We ran r2SCAN+rVV10 on C10H16N4O8P2 in P-1 and found that its NN H–O separation is 1.00 Å, its NN H–N separation is 1.01 Å, its NN C–H separation is 1.08 Å, its NN C–N separation is 1.33 Å and its NN P–O separation is 1.51 Å.

We ran r2SCAN+rVV10 on monoclinic GaSr₂GeAs in P2₁/m and found that its NN Ga–As separation is 2.37 Å, its NN Ga–Ge separation is 2.52 Å and its NN Sr–As separation is 2.98 Å.

When monoclinic FrSbCl₄ in C2/m is calculated with r2SCAN+rVV10, the NN Sb–Cl separation is 2.42 Å and the NN Fr–Cl separation is 3.50 Å.

When tetragonal PdNi₉V₂ in P4/mmm is calculated with DFT (r2SCAN), the NN V–Ni separation is 2.40 Å, the dNN(Ni–Ni) is 2.46 Å and the NN Ni–Pd separation is 2.51 Å.

When tetragonal AlIrRhTa in I-4m2 is calculated with DFT (r2SCAN), the NN Rh–Al separation is 2.72 Å, the NN Ta–Ir separation is 2.72 Å and the NN Ta–Rh separation is 2.72 Å.

When monoclinic La₂Ca₃Si₄ in P2₁/c is calculated with DFT (r2SCAN), the dNN(Si–Si) is 2.44 Å, the NN Ca–Si separation is 2.99 Å and the NN La–Si separation is 3.16 Å.

When orthorhombic Ga₂Au₂Cu in Cmc2₁ is calculated with DFT (r2SCAN), the NN Au–Ga separation is 2.61 Å and the NN Cu–Ga separation is 2.62 Å.

We ran DFT (r2SCAN) on cubic RhRuMgSi in F-43m and found that its NN Mg–Rh separation is 2.57 Å, its NN Mg–Ru separation is 2.57 Å and its NN Ru–Si separation is 2.57 Å.

We ran r2SCAN+U+rVV10 on monoclinic VIn₂CsCl₆ in P2₁/c and found that its NN V–Cl separation is 2.37 Å, its NN In–Cl separation is 2.93 Å and its NN Cs–Cl separation is 3.48 Å.

When Ba5IrAg in C2/c is calculated with DFT (r2SCAN), the NN Ba–Ir separation is 3.02 Å and the NN Ba–Ag separation is 3.36 Å.

We ran DFT (r2SCAN) on Hf3Zr4Co2 in C2/m and found that its NN Zr–Co separation is 2.51 Å, its NN Hf–Co separation is 2.53 Å and its NN Hf–Zr separation is 3.18 Å.

When tetragonal In₂AuBaGe in I4mm is calculated with DFT (r2SCAN), the NN Au–Ge separation is 2.58 Å, the NN Au–In separation is 2.81 Å and the NN Ba–Ge separation is 3.52 Å.

When BaNiRh2 in R3m is calculated with DFT (r2SCAN), the dNN(Rh–Rh) is 2.51 Å, the NN Ni–Rh separation is 2.52 Å and the NN Ba–Ni separation is 2.98 Å.

We ran r2SCAN+rVV10 on monoclinic C₅H₈O₃ in C2/c and found that its NN C–H separation is 1.09 Å and its NN C–O separation is 1.21 Å.

When hexagonal Sc₂PTe in P6₃/mmc is calculated with DFT (r2SCAN), the NN Sc–P separation is 2.64 Å and the NN Sc–Te separation is 2.97 Å.

When trigonal V₂AuAgS₄ in P-3m1 is calculated with DFT (r2SCAN), the NN Au–S separation is 2.33 Å, the NN V–S separation is 2.36 Å and the NN Ag–S separation is 2.40 Å.